compound; symmetry; functional; computed smallest valence-to-conduction band gap at the same k-point [eV]
tetragonal AlGa2In3As6; P-4m2; HISS; 1.288